Computed values

HSE predicts that a near-interface O vacancy with N incorporated in an amorphous Al2O3/bixbyite In2O3(001) stack (distance from interface 1 into the amorphous Al2O3: 5.2 Å) (remark: one site in one model; shallow levels aren't counted; the passivant doesn't stay bonded at the defect; the defect moves or rebonds away from this site; includes a wider rearrangement of the stack; a more oxidized form may be more stable; its depth differs with its charge) has a stable charge state with the Fermi level at the valence band maximum of bixbyite In2O3 of 5 e.